Calculated properties

trigonal CaMg$_2$Sb$_2$ (P-3m1); r2SCAN+rVV10; averaged effective mass of the heavier carrier type (electron or hole): 0.33 m0
ZnAl3Sb4 (P-43m); DFT (PBEsol); isochoric thermal pressure coefficient γ$_V$ at room temperature calculated with PBEsol: 0.67 MPa/K